First-principles data

Compound  Symmetry  Functional  Absorptive part of the interband relative permittivity at 3 eV  Absorptive part of the interband relative permittivity at 5 eV
Y3Ni3Al  #63  DFT-r2SCAN  11  4.9
Ni3AgZn4  #166  DFT-r2SCAN  11  5.0